Simulation summary

When BaHBrCl (space group Pm) (+1% equibiaxial strain in (001)) is calculated with DFT (r2SCAN), the total (electronic + ionic) dielectric constant is 8.
We ran DFT (PBEsol) on Zn3Se2Te (space group Imm2) ((001) in-plane biaxial strain of +3%, no out-of-plane cell relaxation) (remark: doubtful) and found that its total (electronic + ionic) dielectric constant is 12.
When sodium selenide (Na2Se) (space group Fdd2) is calculated with DFT (PBEsol), the total (electronic + ionic) dielectric constant is 9.
When CaSc2ZrO6 (space group R3) (pressurized to 2.5 GPa) is calculated with r²SCAN+D3(BJ), the total (electronic + ionic) dielectric constant is 16.
When GaN (P63mc) is measured, the static permittivity is 8.9 (2H). When wurtzite gallium nitride is calculated with DFT (r2SCAN), the total (electronic + ionic) dielectric constant is 10.
When sodium zinc arsenate (NaZnAsO4) (space group I-4) is calculated with DFT (r2SCAN), the total (electronic + ionic) dielectric constant is 7.
When Zn2Cd5Te7 (space group Imm2) is calculated with DFT (PBEsol) (remark: doubtful), the total (electronic + ionic) dielectric constant is 12.
When GaPO2Se2 (space group P1) is calculated with DFT (PBEsol), the total (electronic + ionic) dielectric constant is 8.
We ran DFT (PBEsol) on SrScAgSe3 (space group Cmcm) (remark: doubtful) and found that its total (electronic + ionic) dielectric constant is 26.
We ran DFT (PBEsol) on Sr2CdMoO6 (space group I4/m) and found that its total (electronic + ionic) dielectric constant is 44.
When MgCu2SiS2Se2 (space group Fmm2) is calculated with DFT (r2SCAN), the total (electronic + ionic) dielectric constant is 9.
When Rb2Ca2AsSb (space group P4mm) is calculated with DFT (r2SCAN), the total (electronic + ionic) dielectric constant is 11.
We ran DFT (r2SCAN) on Na2TeBr4I2 (space group C2/m) and found that its total (electronic + ionic) dielectric constant is 10.
We ran DFT (PBEsol) on Al2SSe2 (space group Imm2) and found that its total (electronic + ionic) dielectric constant is 9.
When CsAcTe2 (space group P6_3/mmc) is calculated with DFT (r2SCAN), the total (electronic + ionic) dielectric constant is 11.
We ran r²SCAN+D3(BJ)-ATM on Ca2ThS4 (space group Cmmm) (uniaxial strain ∥ [001]: -1.5%) and found that its total (electronic + ionic) dielectric constant is 11.